First-principles data

binary-encounter-Bethe (BEB) theory on G0W0 levels//ωB97X-D3(BJ) gives gaseous GeMe(OMe) (name: methoxo(methyl)germanium) (remark: not checked against measurements) a total cross section for ionization by electron impact at 10 eV of 0.269 Å², a total cross section for ionization by electron impact at 12 eV of 0.847 Å², a total cross section for ionization by electron impact at 15 eV of 2.08 Å², a total cross section for ionization by electron impact at 20 eV of 4.77 Å², a total cross section for ionization by electron impact at 30 eV of 8.50 Å² and a total cross section for ionization by electron impact at 50 eV of 11.4 Å².